PBE+D3(BJ) run on TiSnTe4 [P3m1], In substituting for Sn, 1 in 4 finished: substitutional energy = -0.07 eV